1. a-InZnO (In:Zn = 1:5), In atom (with a share of the trapped electrons; neighbours O at 2.19, 2.22, 2.23 and 2.23 Å; nearest metal Zn at 3.05 Å; 2.12 Å from the defect) at an O vacancy (charge 0; the missing O was bonded to 1 In and 3 Zn; nearest metals In at 2.1 Å, Zn at 2.2 Å, Zn at 2.5 Å, Zn at 2.7 Å and Zn at 3.1 Å): LAK on r²SCAN geometries (remark: such values missed their lab check, which had only other elements; a learned potential made the glass; it may ionize in a larger cell) ¹¹⁵In C_Q 76 MHz, asymmetry parameter η of the electric field gradient tensor 0.42
2. TiN(111) with a complete NH monolayer at the would-be N positions, surface N atom (bonded to 3 Ti, and to Ti of the adsorbate; level with the adsorbate-free surface's top heavy atom) beside the adsorbed product of the step N-Ti(NEtMe)3* + NH3 → N-Ti(NH2)(NEtMe)2* + HNEtMe (earlier: Ti(NEtMe)4 binds at N-H and loses NEtMe as HNEtMe), adsorption density 1.08 nm⁻²: r²SCAN on r²SCAN+rVV10 geometries (remark: an idealized termination; the product may have lower forms) ground-state Bader charge of N -1.53 e, Bader charge on N in the core-hole state, including the charge of the hole -1.34 e
3. gas-phase dissociative electron attachment e⁻ + BMe3(OMe2) → BMe2(OMe2)⁻ (as loosely held pieces) + CH3: CCSD(T)//ωB97X-D3(BJ) (remark: not checked against measurements) thermochemical onset at 0 K 4.28 eV
4. monoclinic HfO2 (P21/c), N on O's site next to interstitial Li, charge +1, spin 1/2, on the O site with 3 Hf at a mean 2.08 Å, about C1 symmetry, nucleus: O with 3 Hf at 2.07 to 2.15 Å and 1 Li at 2.27 Å, 2.67 Å from the atom with the most spin: DD-PBE0 on HSE06 geometries (remark: this charge is never the stable one) ¹⁷O hyperfine coupling (Axx + Ayy + Azz)/3 -14.1 MHz, ¹⁷O dipolar hyperfine coupling T (A∥ = a_iso + 2T) -6.64 MHz, oxygen-17 quadrupole coupling constant (QCC) -1.24 MHz, atomic spin population (Voronoi partitioning) 0.039 electrons
5. amorphous Ga-Zn oxide (Ga:Zn = 1:5), Zn atom (with a share of the trapped electrons; neighbours O at 1.87 and 2.02 Å; nearest metal Zn at 2.44 Å; 3.09 Å from the defect) at interstitial H (charge -1; as a hydroxyl; nearest metals Zn at 2.4 Å, Zn at 2.5 Å, Zn at 2.5 Å, Zn at 2.8 Å and Zn at 3.1 Å): LAK ΔSCF on r²SCAN geometries (remark: not checked against measurements; a learned potential made the glass; it may ionize in a larger cell; metals trap two of the electrons, and in HSE06 such forms are almost never as stable as charge +1; without the cell's charged background, about 0.2 eV higher per unit of positive charge) Zn 2p core-level binding energy shift relative to the Zn average in the defect-free film -0.48 eV
6. hexagonal La2O3 (P-3m1), Zr on La's site next to a vacancy of O, charge 0, spin 1/2, on the O site with 4 La at a mean 2.39 Å, about Cs symmetry, nucleus: La with 6 O at 2.37 to 2.78 Å, 3.51 Å from the atom with the most spin, mean of 2 alike: HSE06 (remark: this charge is never the stable one) atomic spin population (Voronoi partitioning) 0.119 electrons, s-orbital spin population in the atom's PAW sphere 0.001 electrons, net p-electron spin within the atom's projector augmented-wave sphere 0.004 electrons, d-orbital spin population in the atom's PAW sphere 0.041 electrons, f component of the site's PAW-sphere spin magnetisation 0.007 electrons
7. gas-phase abstraction Cu(CH3COCHCOCH3)2 + O → Cu(CH3C(O)CHC(CH2)O)(CH3COCHCOCH3) + OH, acac: acetylacetonate: transition-state theory with Eckart tunneling on PBE0-D3(BJ)//ωB97X-D3(BJ) (remark: not checked against measurements) log10 k_inf (quartet channel, T = 100 °C, k_inf in cm3 molecule-1 s-1) -12.0, log10 k_inf (quartet channel, T = 200 °C, k_inf in cm3 molecule-1 s-1) -11.9, log10 k_inf (quartet channel, T = 300 °C, k_inf in cm3 molecule-1 s-1) -11.9, log10 k_inf (quartet channel, T = 400 °C, k_inf in cm3 molecule-1 s-1) -11.8
8. interphase-boundary diffusion of Mg along coincidence-matched Rh(111)/Al-terminated α-Al2O3(0001), 3:1 surface unit cells, twist angle 30°, in-plane strain in Al2O3 of -2.2% and -2.2%: RPBE (remark: the same calculation in r2SCAN missed its lab check; an idealized interface; the cell's two interfaces act on each other across the thin layer) Q along [-101] (formation + migration) 1.61 eV, Q along [1-21] (formation + migration) 1.61 eV, activation energy difference relative to bulk diffusion, along the easiest direction -1.70 eV, difference between grain-boundary and bulk activation energies plus segregation energy (lowest-barrier direction) -2.27 eV
9. the gas-phase ion-pair formation e⁻ + CoH(cod) → Co(cod)⁺ + H⁻ + e⁻, cod: 1,5-cyclooctadiene: PBE0-D3(BJ)//ωB97X-D3(BJ) (remark: not checked against measurements; a ground state's spin is unsure) thermochemical onset at 0 K 7.28 eV
10. Si adatom on Mo(100): GGA-PBEsol (remark: probably depends on the cell's size) ΔE for adatom–surface atom exchange 0.932 eV
11. β-Si3N4(0001) with surface Si-H and NH densities of 6.0 and 6.0 nm⁻², etch step (*N)2(*NH)SiH + HF(g) + H2O(g) → (*N)2SiHF···*NH2 + H2O(g) (HF adding across the Si-N back bond (to *NH), with H2O as the proton's relay), 1.50 nm² surface cell: RPBE//r²SCAN+rVV10 (remark: r2SCAN+rVV10 missed its lab check on barriers; a lower path may exist) activation energy from the adsorbed state 1.38 eV, TS energy relative to isolated reactants 1.06 eV, reverse activation energy relative to the adsorbed products 0.51 eV
12. ordered Hf0.5Zr0.5O2 (Pc), H_i–W_Hf pair, M_tot = 2 μ_B at q = -1, M_tot = 1 μ_B at q = -2, metastable state at q = -2: r²SCAN (remark: this method missed its lab check) transition level ε(-1/-2) measured from the VBM 3.93 eV, transition level ε(-1/-2) measured down from the CBM 0.54 eV
13. gas-phase dissociative electron attachment e⁻ + WCl5(OSiMe3) → WCl5 + OSiMe3⁻: ωB97M-V//ωB97X-D3(BJ) (remark: not checked against measurements; far from the other functionals) thermochemical onset at 0 K 0.47 eV
14. C2H5 adsorbed on the Rh(111) surface precovered with 9.9 × 10^14 CO/cm², surface cell area 1.01 nm²: RPBE//rev-vdW-DF2 (remark: the same calculation in rev-vdW-DF2 missed its lab check on clean surfaces) E_f (vs. CH4(g), H2(g)) 3.00 eV, adsorption energy difference from the bare surface (positive if weaker) 1.26 eV
15. amorphous In2O3, In atom (bonded to 5 O; 3.80 Å from the defect) at interstitial H (charge -1; as H on metal; nearest metals In at 2.1 Å, In at 2.2 Å, In at 2.4 Å, In at 2.5 Å and In at 3.2 Å): HSE06 on r²SCAN geometries (remark: such values missed their lab check, which had only other elements; a learned potential made the glass; usually not the lowest form at this charge; includes a lasting rearrangement of the glass) ¹¹⁵In C_Q -140 MHz
16. Al2Pt (Fm-3m), Li impurity, rich limits from the elemental reference phases or the onset of spontaneous vacancy formation, neglecting secondary compound phases: RPBE on r²SCAN geometries (remark: the same calculation in r2SCAN missed its lab check) Pt-rich equilibrium activation enthalpy of diffusion via V_Al, with its most stable site as the zero of energy 1.66 eV, equilibrium Ea for Al-vacancy-assisted diffusion from the ground-state site, Al-rich 2.98 eV
17. clean rutile-type SnO2(110), etch step *SnF + HF(g) → *SnF-F + H (on 1 O) (HF splitting its H-F bond; once the site has reacted with 1 HF), 1.29 nm² surface cell: rev-vdW-DF2//r²SCAN+rVV10 (remark: not checked against measurements; sensitive to the slab's thickness) E_ads of the reactant (negative if bound) -0.99 eV, product energy relative to the separated reactants -0.44 eV
18. first intermediate, Al-P oxidation of AlCl2(H2O)-PH2 (AlP cluster) by H2O2, aq., 3 further explicit waters, etchant at 1 mol/L, multistep oxidation; at this point: with the bond whole and no new group other than water on the metal: B3LYP-D4/C-PCM d(Al–P) for the bond to the leaving group 2.600 Å
19. HfSiO4 (I4_1/amd), v_O–La_Hf pair, charge -1, atom: O with 1 Si at 1.60 Å, 1 Hf at 2.16 Å and 1 La at 2.35 Å, 2.4 Å from the defect: r²SCAN (remark: the vacancy's electrons may be shared out unevenly) ground-state Bader charge of O -1.49 e, Δq_Bader(O) relative to the pristine bulk -0.01 e
20. WS2, primary S recoil, 2H polytype, bonded to 3 W, 150-atom supercell at 0 K, r2SCAN+rVV10 lattice, recoil along [-0.11 -0.89 1 -0.55], 104° off a bond direction, passing 1.1 Å from the S atom 4.7 Å ahead, single trajectory at 15.7 eV recoil: r²SCAN molecular dynamics PKA kinetic energy at t = 3.49 fs 15.04 eV, PKA kinetic energy at t = 5.87 fs 14.15 eV, PKA kinetic energy at t = 8.33 fs 13.09 eV, PKA kinetic energy at t = 12.22 fs 11.44 eV, PKA kinetic energy at t = 17.84 fs 9.44 eV, PKA kinetic energy at t = 27.2 fs 7.76 eV
21. amorphous SiO2 surface model (OH coverage = 4.1 nm⁻²), band of the Si-N stretch of N bonded to two C and Si (mixed with the skeletal bend at Si bonded to two C, N and O; skeletal bend at N bonded to two C and Si; one mode per cell) at the reacting site after the step O-H* + SiMe3(NC4H8) → O-SiMe2(NC4H8)* + CH4, cell area 1.5 nm²: r²SCAN+rVV10 (remark: one small patch, and a learned potential made the glass; the product may have lower forms; less sure, as it couples to atoms that were held) contribution of the assigned motion to the band 30 %
22. zinc-blende GaAs (F-43m), Cu on Ga's site next to interstitial H, charge -1, C3v symmetry, local vibrational mode: the highest of 2, mainly a stretch of As-H: r²SCAN (remark: rough, as the stretch pulls hard on its neighbours) change in harmonic wavenumber upon deuteration at the defect's H site -581.1 cm-1, harmonic H/D frequency ratio with the defect's H replaced by D 1.407
23. protolytic elimination of HBr from BBrI2 + HI to form BI3 in the gas phase: transition-state theory with Eckart tunneling on r²SCAN-D4//ωB97X-D3(BJ) (remark: the same calculation in ωB97M-V missed its lab check on rates) log₁₀ of the rate coefficient in cm³ molecule⁻¹ s⁻¹ at 100 °C in the high-pressure limit -24.3, log₁₀ of the rate coefficient in cm³ molecule⁻¹ s⁻¹ at 200 °C in the high-pressure limit -22.0, log₁₀ of the rate coefficient in cm³ molecule⁻¹ s⁻¹ at 300 °C in the high-pressure limit -20.5, log₁₀ of the rate coefficient in cm³ molecule⁻¹ s⁻¹ at 400 °C in the high-pressure limit -19.5
24. bilayer of GaSe-type Ga2SSe (Se-Ga-Ga-S from the bottom) on HfS2 in AbC CbbC stacking, atomic planes listed from the bottom, A/B/C for anions, layers strained to share one in-plane unit cell: optB86b-vdW (remark: not checked against measurements; sensitive to the choice of valence shells) energy relative to AbC AccA stacking 67.09 meV per unit cell, perpendicular distance between facing atomic planes of neighbouring layers 3.634 Å